Q: What does ωB97M-V//ωB97X-D3(BJ) give for the reaction SnF$_{3}$(NH$_{2}$)(g) → SnF$_{2}$(NH$_{2}$)(g) + F(g) (remark: not checked against measurements)?
A: The BDE(0 K) is 4.65 eV.

Task: estimate the LAK on r²SCAN geometries result for a Zn atom (bonded to 4 O; to 5 O without the defect; 3.79 Å from the defect) at an O vacancy holding one H (charge -1; as H on metal; the missing O was bonded to 2 In and 1 Ga; nearest metals In at 1.4 Å, In at 2.1 Å, Ga at 2.7 Å, Ga at 3.2 Å and Zn at 3.2 Å) in amorphous InGaZnO4 of low density (5.53 g/cm³) (remark: such values missed their lab check; a learned potential made the glass; it may ionize in a larger cell; metals trap two of the electrons, and in HSE06 such forms are almost never as stable as charge +1).
Answer: C_Q (e²qQ/h) of ⁶⁷Zn -20.9 MHz